Simulation summary

Crystal, Symmetry, System, Method, Ionization energy [eV]
Cs2AgAuCl2Br4, I4/mmm, "(100) surface, 7.5 Å film", GGA-PBEsol, 6.25